DFT results

1. a-Al₂O₃ surface, F surface density 7.2 nm⁻², top Al atom (originally bonded to 2 O and 2 F) carrying 2 NMe2 (the surface has 2 F fewer), 1.11 nm^2 surface supercell: r2SCAN+rVV10 (remark: a state may be metastable; one patch of a glass that a learned potential made; the surface is metastable, as it has a lower form) Bader charge of the Al atom 2.53 e, Σq_Bader over the ligands -1.61 e, distance the Al atom is displaced outwards 0.71 Å, d_min(Al–surface) 1.78 Å, CN of Al to the surface (remaining bonds, excluding ligands) 2